DFT results

- aqueous cleavage of the Si-H bond of SiH2(NH2)-H (a cluster model of hydrogen-rich nitride or polysilazane) by water, in neat water with 3 additional explicit waters, associative route: ωB97M-V/C-PCM//B3LYP-D4 (remark: this method missed its lab check; probably overstates the barrier, as another protonated group would leave first) free energy of activation ΔG_act (25 °C, max. rise from reactants or any prior minimum) 104.1 kJ/mol, log₁₀(k_TST/s⁻¹) per bond (pure H₂O, 25 °C) -5.4
- wet-etch cleavage of the Si-C bond of SiF3-C6H5 by OH⁻ in water (cluster stand-in for an as-deposited or plasma-exposed low-k film), 3 additional explicit H₂O, etchant at 1 mol L⁻¹, associative reaction path: PBE0-D3(BJ)/SMD//B3LYP-D4 (remark: this method missed its lab check) free energy of activation ΔG_act (25 °C, max. rise from reactants or any prior minimum) 126.9 kJ/mol, log10 of the Eyring rate constant per bond (s⁻¹) at 25 °C and 1 M etchant -9.4
- the aqueous cleavage of the Si-N bond of Si(NHSiH3)(OH)2-NHSiH3 (a cluster model of silicon nitride) by HF with H3PO4, 3 further explicit waters, etchant at 1 mol/L, its parts already together, associative path: LC-ωPBE-D3(BJ)/SMD//B3LYP-D4 (remark: this method missed its lab check; ωB97M-V's Si-N barriers are far below those from measured etch rates) free energy of activation ΔG_act (25 °C, max. rise from reactants or any prior minimum) 39.6 kJ/mol, lg(k/s⁻¹) per bond from Eyring theory at 25 °C and c(preassociated etchant) = 1 mol/L 5.9
- hydrolytic cleavage of the germanium–silicon bond of the SiGe model compound GeH(SiH3)2-SiH3 by H3O⁺ in aqueous acid, extra explicit H2O: 3, etchant: 1 mol/L, pathway: direct, no adduct: r²SCAN-D4/SMD//B3LYP-D4 (remark: this method missed its lab check; ωB97M-V's barriers for Ge and SiGe are far above those from measured etch rates) free energy of activation ΔG_act (25 °C, max. rise from reactants or any prior minimum) 196.1 kJ/mol, log10 of the Eyring rate constant per bond (s⁻¹) at 25 °C and 1 M etchant -21.6
- aqueous-phase Si–Br bond scission in SiH3-Br by water (aided by HF), 3 additional explicit H₂O, etchant at 1 mol L⁻¹, associative reaction path: ωB97M-V/SMD//B3LYP-D4 (remark: this method missed its lab check; another of the molecules may react from a side branch more easily; another path, with a much lower barrier, may be taken instead; rough, as its top isn't a saddle) free energy of activation ΔG_act (25 °C, max. rise from reactants or any prior minimum) 30.0 kJ/mol, log10 of the Eyring rate constant per bond (s⁻¹) at 25 °C and 1 M etchant 7.5
- the aqueous cleavage of the Si-H bond of Si(SiH3)3-H (a cluster model of silicon) by OH⁻, 2 further explicit waters, etchant at 1 mol/L, an alternative to the lowest path found, associative path: PBE0-D3(BJ)/SMD//B3LYP-D4 (remark: this method missed its lab check) free energy of activation ΔG_act (25 °C, max. rise from reactants or any prior minimum) 68.4 kJ/mol
- Si-C bond cleavage of the SiF3-CH2F cluster by F⁻ in aqueous solution (pristine or plasma-exposed low-k film model), 3 extra explicit H2O, [etchant] = 1 M, associative alternative to the lowest pathway found: ωB97M-V/C-PCM//B3LYP-D4 (remark: this method missed its lab check; rough, as a constrained structure stands in for a saddle) free energy of activation ΔG_act (25 °C, max. rise from reactants or any prior minimum) 123.8 kJ/mol
- the aqueous cleavage of the Si-N bond of Si(NH2)2(OH)-NHSiH3 (a cluster model of silicon nitride) by HF2⁻, 1 further explicit water, etchant at 1 mol/L, associative path: ωB97M-V/C-PCM//B3LYP-D4 (remark: this method missed its lab check; probably overstates the barrier, as another protonated group would leave first; with so few waters the barrier may be far off; ωB97M-V's Si-N barriers are far below those from measured etch rates) free energy of activation ΔG_act (25 °C, max. rise from reactants or any prior minimum) 75.0 kJ/mol, log10 of the Eyring rate constant per bond (s⁻¹) at 25 °C and 1 M etchant -0.3
- oxidation of the Si-H bond of SiH(NH2)2-H by the HO2⁻ anion in aqueous solution, SiH(NH2)2-H modelling H-rich nitride or polysilazane, microsolvated by 3 additional H2O, etchant at 1 M, multistep oxidative route, not the lowest identified: PBE0-D3(BJ)/SMD//B3LYP-D4 (remark: this method missed its lab check) free energy of activation ΔG_act (25 °C, max. rise from reactants or any prior minimum) 52.4 kJ/mol
- aqueous-phase oxidation of the silicon–germanium bond in Si(OH)3-GeH3 (a model cluster for SiGe) using H2O2 as the oxidant along with HCl, 1 mol dm⁻³ preassociated etchant, 3 further water molecules treated explicitly, oxidation in more than one elementary step: PBE0-D3(BJ)/SMD//B3LYP-D4 (remark: this method missed its lab check; ωB97M-V's barriers for Ge and SiGe are far above those from measured etch rates) free energy of activation ΔG_act (25 °C, max. rise from reactants or any prior minimum) 75.3 kJ/mol, lg(k/s⁻¹) per bond from Eyring theory at 25 °C and c(preassociated etchant) = 1 mol/L -0.4
- the aqueous cleavage of the Si-O bond of Si(OH)F2-OSiH3 (a cluster model of SiO2) by HF, no further explicit waters, etchant at 1 mol/L, an alternative to the lowest path found, associative path: r²SCAN-D4/SMD//B3LYP-D4 (remark: this method missed its lab check) free energy of activation ΔG_act (25 °C, max. rise from reactants or any prior minimum) 92.9 kJ/mol
- Ge-F cleavage by H3PO4(aq) in Ge(OH)3-F, 3 additional explicit H₂O, etchant at 1 mol L⁻¹, associative reaction path: ωB97M-V/SMD//B3LYP-D4 (remark: this method missed its lab check) free energy of activation ΔG_act (25 °C, max. rise from reactants or any prior minimum) 45.5 kJ/mol, log10 of the Eyring rate constant per bond (s⁻¹) at 25 °C and 1 M etchant 4.8